DFT-r2SCAN gives a free-standing 3.94 nm thick (100) film of Mo (space group Im-3m) (25 atomic layers, 300 K, current along [001], by projection on atomic spheres) a proportion of conductance from surface states in the ballistic limit (weight within 5 Å of the surface exceeding 75%) of 18 %.
DFT-r2SCAN gives a free-standing 2.95 nm thick (110) film of RuAl (space group Pm-3m) (14 atomic layers, with 7.9 N atoms/nm² adsorbed in an ordered layer on the top face, 300 K, current along [001], by projection on atomic spheres) (remark: magnetic here, unlike the bulk, perhaps spuriously; functionals differ widely on its moments) a proportion of conductance from surface states in the ballistic limit (weight within 5 Å of the surface exceeding 75%) of 3 %.